Simulation summary

compound & symmetry & functional & remark & formation energy [eV atom⁻¹] \\
\hline
tetragonal MoVAl$_{6}$ & P4/mmm, No. 123 & DFT-HSE06 & - & -0.33 \\
tetragonal MnPd$_{2}$Pt & P4/mmm, No. 123 & DFT-r2SCAN & - & -0.43 \\
tetragonal Al$_{4}$Pb & I4/m, No. 87 & optB88-vdW & - & 0.22 \\
Ti6Zn2As & P-62m & DFT-PBEsol & - & -0.37 \\
hexagonal NaPt$_{3}$B & P6/mmm, No. 191 & DFT (LDA) & - & -0.43 \\
orthorhombic Ca$_{2}$Rh$_{2}$Zn & Immm, No. 71 & DFT-HSE06 & - & -0.53 \\
hexagonal ordered LiSrP$_{0.5}$As$_{0.5}$ & P$\bar{6}$m2, No. 187 & DFT-r2SCAN & - & -1.19 \\
tetragonal MgYZn$_{2}$Ga & I$\bar{4}$m2, No. 119 & SCAN & doubtful: it includes the strain energy of another functional's geometry & -0.46 \\
tetragonal PdZnIn$_{4}$ & P4/mmm, No. 123 & DFT-r2SCAN & - & -0.26 \\
trigonal Sr$_{3}$Bi$_{2}$ & P$\bar{3}$m1, No. 164 & vdW-DF3-opt2 & - & -0.94 \\
monoclinic PbSiC & Cm, No. 8 & rev-vdW-DF2 & doubtful: it includes the strain energy of another functional's geometry & 0.63 \\
orthorhombic Y$_{2}$AsSe & Pmmn, No. 59 & DFT-r2SCAN & - & -2.00 \\
tetragonal CdAu$_{2}$Al & P4/mmm, No. 123 & r2SCAN+SOC & - & -0.21 \\
SrNiGe & P4/nmm & MACE-MPA-0 (machine-learned potential) & - & -0.46 \\
BeMgCd2Te4 & Cm & DFT-r2SCAN & - & -0.62 \\
hexagonal MgPt$_{2}$ & P$\bar{6}$2m, No. 189 & OFR2 & doubtful: it includes the strain energy of another functional's geometry & -0.58 \\
rhombohedral ordered Cd$_{0.6}$Mg$_{0.4}$S$_{0.8}$Te$_{0.2}$ & R3m, No. 160 & DFT-HSE06 & - & -0.98 \\
rhombohedral GaAl$_{2}$B$_{2}$P$_{5}$ & R3m, No. 160 & DFT-PBEsol & - & -0.24 \\
cubic ScPtRhIn & F$\bar{4}$3m, No. 216 & DFT-PBEsol & - & -0.85 \\
orthorhombic Rb$_{4}$HCl$_{3}$ & Cmmm, No. 65 & r2SCAN+D3(BJ)-ATM & doubtful: it includes the strain energy of another functional's geometry & -1.77 \\
tetragonal ordered In$_{0.5}$Ga$_{0.5}$Sb$_{0.5}$As$_{0.5}$ & P4/nmm, No. 129 & DFT-HSE06 & - & 0.01 \\
Ba2Ga2TaNbO10 & P-1 & r2SCAN+D3(BJ) & doubtful: it includes the strain energy of another functional's geometry & -2.89 \\
orthorhombic Li$_{2}$SiSe$_{3}$ & Imm2, No. 44 & SG4 & - & -0.80 \\
trigonal SnPt$_{3}$S$_{6}$Se$_{2}$ & P3m1, No. 156 & HSE06+D3(BJ) & - & -0.53 \\
tetragonal SrSnO$_{3}$ & I4/mcm, No. 140 & DFT-HSE06 & - & -2.27 \\
orthorhombic Ru$_{2}$PtAg & Pmmm, No. 47 & PET-OMAD-S (machine-learned potential) & - & 0.39 \\
hexagonal Zr$_{3}$Si$_{5}$ & P$\bar{6}$2m, No. 189 & DFT-HSE06 & - & -0.62 \\
monoclinic Ba$_{6}$Sn$_{2}$PbGe$_{3}$ & C2, No. 5 & vdW-DF2 & doubtful: it includes the strain energy of another functional's geometry & -0.61 \\
triclinic ordered WSe$_{0.75}$S$_{0.75}$Te$_{0.5}$ & P1, No. 1 & rVV10 & doubtful: it relaxed to a cell whose proportions differ from the given one's by over 8% & -0.47 \\
tetragonal ordered Hf$_{0.5}$Zr$_{1.5}$P & I4mm, No. 107 & MACE-MPA-0 (machine-learned potential) & - & -0.98 \\
monoclinic ordered W$_{0.5}$Mo$_{0.5}$GeSi & Cm, No. 8 & BEEF-vdW & doubtful: it includes the strain energy of another functional's geometry & -0.17 \\
tetragonal AuCuHgSnS$_{4}$ & I$\bar{4}$, No. 82 & DFT-r2SCAN & - & -0.28 \\